formula, case, method, remark, Ea (relative to the adsorbed state) [eV], reverse reaction barrier [eV]
Cl-terminated Si(001)-(2×1), "reaction SiH2(g) + Cl* → SiH2Cl* (insertion in a surface bond) at a surface Ge atom next to Ge, 2.36 nm² cell", rev-vdW-DF2//r²SCAN+rVV10, not checked against measurements; a lower path may exist, 0.04, 1.28